Relaxed structures from a DFT study of the reaction AlCH3(g) + H* → AlH(CH3)* (insertion in a surface bond) at a surface C atom at a step's edge on H-covered 4H-SiC(0001) with bilayer steps

They can include metastable forms and reference structures, such as a clean host or a free molecule. Learned potentials proposed many of the starting structures, and made any amorphous part.

A slab (AlC81H67Si80), relaxed in r2SCAN+rVV10 with the first 96 atoms held:
229
Lattice="12.2996 0 0 0 21.3035 0 0 0 25" pbc="T T F"
H 0 1.775 6
H 3.075 1.775 6
H 6.15 1.775 6
H 9.225 1.775 6
H 1.537 4.438 6
H 4.612 4.438 6
H 7.687 4.438 6
H 10.762 4.438 6
H 0 7.101 6
H 3.075 7.101 6
H 6.15 7.101 6
H 9.225 7.101 6
H 1.537 9.764 6
H 4.612 9.764 6
H 7.687 9.764 6
H 10.762 9.764 6
H 0 12.427 6
H 3.075 12.427 6
H 6.15 12.427 6
H 9.225 12.427 6
H 1.537 15.09 6
H 4.612 15.09 6
H 7.687 15.09 6
H 10.762 15.09 6
H 0 17.753 6
H 3.075 17.753 6
H 6.15 17.753 6
H 9.225 17.753 6
H 1.537 20.416 6
H 4.612 20.416 6
H 7.687 20.416 6
H 10.762 20.416 6
C 0 1.775 7.08
C 3.075 1.775 7.08
C 6.15 1.775 7.08
C 9.225 1.775 7.08
C 1.537 4.438 7.08
C 4.612 4.438 7.08
C 7.687 4.438 7.08
C 10.762 4.438 7.08
C 0 7.101 7.08
C 3.075 7.101 7.08
C 6.15 7.101 7.08
C 9.225 7.101 7.08
C 1.537 9.764 7.08
C 4.612 9.764 7.08
C 7.687 9.764 7.08
C 10.762 9.764 7.08
C 0 12.427 7.08
C 3.075 12.427 7.08
C 6.15 12.427 7.08
C 9.225 12.427 7.08
C 1.537 15.09 7.08
C 4.612 15.09 7.08
C 7.687 15.09 7.08
C 10.762 15.09 7.08
C 0 17.753 7.08
C 3.075 17.753 7.08
C 6.15 17.753 7.08
C 9.225 17.753 7.08
C 1.537 20.416 7.08
C 4.612 20.416 7.08
C 7.687 20.416 7.08
C 10.762 20.416 7.08
Si 0 0 7.707
Si 3.075 0 7.707
Si 6.15 0 7.707
Si 9.225 0 7.707
Si 1.537 2.663 7.707
Si 4.612 2.663 7.707
Si 7.687 2.663 7.707
Si 10.762 2.663 7.707
Si 0 5.326 7.707
Si 3.075 5.326 7.707
Si 6.15 5.326 7.707
Si 9.225 5.326 7.707
Si 1.537 7.989 7.707
Si 4.612 7.989 7.707
Si 7.687 7.989 7.707
Si 10.762 7.989 7.707
Si 0 10.652 7.707
Si 3.075 10.652 7.707
Si 6.15 10.652 7.707
Si 9.225 10.652 7.707
Si 1.537 13.315 7.707
Si 4.612 13.315 7.707
Si 7.687 13.315 7.707
Si 10.762 13.315 7.707
Si 0 15.978 7.707
Si 3.075 15.978 7.707
Si 6.15 15.978 7.707
Si 9.225 15.978 7.707
Si 1.537 18.641 7.707
Si 4.612 18.641 7.707
Si 7.687 18.641 7.707
Si 10.762 18.641 7.707
C 0 0.007 9.546
C 3.075 0.007 9.546
C 6.15 0.007 9.546
C 9.225 0.007 9.546
C 1.537 2.65 9.578
C 4.612 2.65 9.578
C 7.687 2.65 9.578
C 10.762 2.65 9.578
C 0 5.298 9.601
C 3.075 5.298 9.601
C 6.15 5.298 9.602
C 9.225 5.298 9.601
C 1.538 7.969 9.603
C 4.612 7.969 9.602
C 7.687 7.969 9.602
C 10.762 7.969 9.603
C 0 10.645 9.609
C 3.075 10.644 9.607
C 6.15 10.643 9.608
C 9.225 10.644 9.607
C 1.538 13.321 9.594
C 4.613 13.32 9.597
C 7.688 13.32 9.597
C 10.762 13.321 9.594
C 0 15.994 9.6
C 3.075 15.994 9.601
C 6.15 15.994 9.6
C 9.224 15.994 9.601
C 1.538 18.677 9.65
C 4.612 18.677 9.65
C 7.687 18.677 9.65
C 10.762 18.677 9.65
Si 0 1.757 10.172
Si 3.075 1.757 10.172
Si 6.15 1.757 10.172
Si 9.225 1.757 10.172
Si 1.537 4.402 10.23
Si 4.612 4.402 10.23
Si 7.687 4.402 10.23
Si 10.762 4.402 10.23
Si 0 7.067 10.234
Si 3.075 7.067 10.234
Si 6.149 7.068 10.234
Si 9.225 7.067 10.234
Si 1.538 9.745 10.245
Si 4.61 9.744 10.242
Si 7.689 9.744 10.242
Si 10.763 9.745 10.245
Si 0.001 12.428 10.207
Si 3.073 12.426 10.211
Si 6.15 12.426 10.195
Si 9.227 12.426 10.204
Si 1.538 15.099 10.216
Si 4.613 15.101 10.215
Si 7.687 15.101 10.213
Si 10.763 15.1 10.214
Si 0 17.771 10.245
Si 3.075 17.771 10.245
Si 6.15 17.772 10.245
Si 9.225 17.772 10.245
Si 1.538 20.497 10.258
Si 4.612 20.497 10.258
Si 7.687 20.498 10.258
Si 10.762 20.497 10.258
H 3.075 12.459 11.701
H 6.142 12.461 11.703
H 9.232 12.459 11.695
H 12.297 12.464 11.698
H 1.538 15.092 11.705
H 4.618 15.091 11.707
H 7.683 15.088 11.706
H 10.762 15.091 11.705
H 0 17.735 11.737
H 3.075 17.735 11.737
H 6.15 17.734 11.736
H 9.224 17.735 11.737
C 0 1.589 12.048
C 3.075 1.589 12.048
C 6.15 1.589 12.048
C 9.225 1.589 12.048
C 1.537 4.295 12.117
C 4.613 4.296 12.117
C 7.687 4.296 12.118
C 10.762 4.296 12.117
C 0 6.995 12.121
C 3.074 6.994 12.121
C 6.15 6.996 12.123
C 9.225 6.995 12.122
C 1.538 9.639 12.12
C 4.611 9.637 12.115
C 7.688 9.639 12.115
C 10.762 9.639 12.12
Si 1.538 0.521 12.347
Si 4.612 0.521 12.347
Si 7.687 0.522 12.347
Si 10.762 0.521 12.347
H 1.543 10.653 12.545
H 4.59 10.655 12.546
H 7.697 10.654 12.537
H 10.76 10.653 12.545
Si 0 3.365 12.719
Si 3.075 3.366 12.719
Si 6.15 3.366 12.719
Si 9.225 3.366 12.719
Si 1.537 6.088 12.735
Si 4.612 6.088 12.735
Si 7.688 6.089 12.735
Si 10.762 6.088 12.735
Si 6.149 8.776 12.747
Si 0 8.773 12.752
Si 3.075 8.772 12.751
Si 9.224 8.773 12.75
H 8.234 12.786 13.736
H 1.538 21.204 13.699
H 4.612 21.204 13.699
H 7.687 21.204 13.699
H 10.762 21.204 13.699
H 0 3.352 14.209
H 3.075 3.353 14.209
H 6.15 3.353 14.209
H 9.225 3.353 14.209
H 1.537 6.095 14.226
H 4.612 6.095 14.226
H 7.688 6.095 14.226
H 10.762 6.095 14.226
H 0 8.774 14.242
H 3.081 8.775 14.241
H 6.15 8.792 14.239
H 9.219 8.777 14.241
Al 5.624 12.714 14.178
C 7.564 12.495 14.552
H 7.805 11.458 14.825
H 7.835 13.111 15.42

A slab (AlC81H67Si80), relaxed in r2SCAN+rVV10 with the first 96 atoms held:
229
Lattice="12.2996 0 0 0 21.3035 0 0 0 25" pbc="T T F"
H 0 1.775 6
H 3.075 1.775 6
H 6.15 1.775 6
H 9.225 1.775 6
H 1.537 4.438 6
H 4.612 4.438 6
H 7.687 4.438 6
H 10.762 4.438 6
H 0 7.101 6
H 3.075 7.101 6
H 6.15 7.101 6
H 9.225 7.101 6
H 1.537 9.764 6
H 4.612 9.764 6
H 7.687 9.764 6
H 10.762 9.764 6
H 0 12.427 6
H 3.075 12.427 6
H 6.15 12.427 6
H 9.225 12.427 6
H 1.537 15.09 6
H 4.612 15.09 6
H 7.687 15.09 6
H 10.762 15.09 6
H 0 17.753 6
H 3.075 17.753 6
H 6.15 17.753 6
H 9.225 17.753 6
H 1.537 20.416 6
H 4.612 20.416 6
H 7.687 20.416 6
H 10.762 20.416 6
C 0 1.775 7.08
C 3.075 1.775 7.08
C 6.15 1.775 7.08
C 9.225 1.775 7.08
C 1.537 4.438 7.08
C 4.612 4.438 7.08
C 7.687 4.438 7.08
C 10.762 4.438 7.08
C 0 7.101 7.08
C 3.075 7.101 7.08
C 6.15 7.101 7.08
C 9.225 7.101 7.08
C 1.537 9.764 7.08
C 4.612 9.764 7.08
C 7.687 9.764 7.08
C 10.762 9.764 7.08
C 0 12.427 7.08
C 3.075 12.427 7.08
C 6.15 12.427 7.08
C 9.225 12.427 7.08
C 1.537 15.09 7.08
C 4.612 15.09 7.08
C 7.687 15.09 7.08
C 10.762 15.09 7.08
C 0 17.753 7.08
C 3.075 17.753 7.08
C 6.15 17.753 7.08
C 9.225 17.753 7.08
C 1.537 20.416 7.08
C 4.612 20.416 7.08
C 7.687 20.416 7.08
C 10.762 20.416 7.08
Si 0 0 7.707
Si 3.075 0 7.707
Si 6.15 0 7.707
Si 9.225 0 7.707
Si 1.537 2.663 7.707
Si 4.612 2.663 7.707
Si 7.687 2.663 7.707
Si 10.762 2.663 7.707
Si 0 5.326 7.707
Si 3.075 5.326 7.707
Si 6.15 5.326 7.707
Si 9.225 5.326 7.707
Si 1.537 7.989 7.707
Si 4.612 7.989 7.707
Si 7.687 7.989 7.707
Si 10.762 7.989 7.707
Si 0 10.652 7.707
Si 3.075 10.652 7.707
Si 6.15 10.652 7.707
Si 9.225 10.652 7.707
Si 1.537 13.315 7.707
Si 4.612 13.315 7.707
Si 7.687 13.315 7.707
Si 10.762 13.315 7.707
Si 0 15.978 7.707
Si 3.075 15.978 7.707
Si 6.15 15.978 7.707
Si 9.225 15.978 7.707
Si 1.537 18.641 7.707
Si 4.612 18.641 7.707
Si 7.687 18.641 7.707
Si 10.762 18.641 7.707
C 0 0.007 9.546
C 3.075 0.007 9.546
C 6.15 0.007 9.546
C 9.225 0.007 9.546
C 1.538 2.65 9.578
C 4.613 2.65 9.578
C 7.688 2.65 9.578
C 10.762 2.65 9.578
C 0 5.298 9.601
C 3.075 5.298 9.601
C 6.15 5.298 9.601
C 9.225 5.298 9.601
C 1.538 7.968 9.602
C 4.613 7.968 9.601
C 7.688 7.969 9.602
C 10.763 7.969 9.603
C 0 10.644 9.607
C 3.075 10.643 9.608
C 6.15 10.644 9.607
C 9.225 10.645 9.608
C 1.537 13.32 9.597
C 4.612 13.32 9.598
C 7.687 13.321 9.595
C 10.762 13.32 9.595
C 0 15.994 9.601
C 3.075 15.995 9.599
C 6.149 15.994 9.601
C 9.224 15.994 9.6
C 1.537 18.677 9.65
C 4.612 18.677 9.65
C 7.687 18.677 9.65
C 10.762 18.677 9.65
Si 0 1.757 10.172
Si 3.075 1.758 10.172
Si 6.15 1.757 10.172
Si 9.225 1.757 10.172
Si 1.538 4.402 10.23
Si 4.613 4.402 10.23
Si 7.688 4.402 10.23
Si 10.762 4.402 10.23
Si 0 7.067 10.234
Si 3.076 7.068 10.234
Si 6.15 7.067 10.234
Si 9.225 7.067 10.234
Si 1.536 9.743 10.242
Si 4.615 9.744 10.243
Si 7.687 9.745 10.245
Si 10.762 9.745 10.244
Si 3.074 12.426 10.194
Si 6.151 12.426 10.211
Si 9.224 12.428 10.207
Si 12.297 12.426 10.206
Si 1.538 15.101 10.212
Si 4.611 15.101 10.214
Si 7.687 15.099 10.215
Si 10.761 15.1 10.214
Si 0 17.772 10.245
Si 3.075 17.772 10.244
Si 6.15 17.772 10.245
Si 9.225 17.771 10.245
Si 1.538 20.498 10.258
Si 4.612 20.498 10.258
Si 7.687 20.497 10.258
Si 10.762 20.497 10.258
H 3.081 12.461 11.704
H 6.148 12.46 11.701
H 9.225 12.463 11.698
H 12.297 12.457 11.696
H 1.545 15.091 11.704
H 4.603 15.09 11.707
H 7.687 15.092 11.705
H 10.761 15.093 11.705
H 0.001 17.734 11.737
H 3.075 17.733 11.736
H 6.149 17.735 11.737
H 9.225 17.735 11.737
C 0 1.589 12.048
C 3.075 1.589 12.048
C 6.15 1.589 12.048
C 9.225 1.589 12.048
C 1.538 4.296 12.118
C 4.612 4.296 12.117
C 7.688 4.295 12.117
C 10.763 4.296 12.117
C 0.001 6.996 12.122
C 3.075 6.996 12.123
C 6.151 6.993 12.121
C 9.225 6.995 12.121
C 1.539 9.64 12.115
C 4.616 9.635 12.114
C 7.687 9.638 12.12
C 10.763 9.639 12.12
Si 1.538 0.522 12.347
Si 4.613 0.522 12.347
Si 7.688 0.521 12.347
Si 10.762 0.521 12.347
H 1.527 10.657 12.532
H 4.631 10.65 12.547
H 7.683 10.652 12.545
H 10.765 10.654 12.543
Si 0 3.366 12.719
Si 3.075 3.366 12.719
Si 6.15 3.366 12.719
Si 9.225 3.366 12.719
Si 1.538 6.089 12.735
Si 4.614 6.088 12.735
Si 7.688 6.088 12.735
Si 10.763 6.089 12.735
Si 0.001 8.774 12.75
Si 3.078 8.776 12.748
Si 6.151 8.771 12.751
Si 9.225 8.773 12.751
H 0.94 13.389 13.693
H 1.538 21.204 13.698
H 4.612 21.204 13.698
H 7.688 21.203 13.698
H 10.763 21.204 13.698
Al 3.465 12.758 14.141
H 0 3.353 14.21
H 3.075 3.353 14.21
H 6.15 3.353 14.209
H 9.226 3.353 14.209
H 1.538 6.095 14.227
H 4.613 6.095 14.226
H 7.688 6.094 14.226
H 10.763 6.096 14.226
H 0.006 8.78 14.24
H 3.075 8.791 14.24
H 6.147 8.773 14.241
H 9.227 8.774 14.241
H 1.059 11.832 14.519
C 1.503 12.834 14.45
H 1.307 13.321 15.415
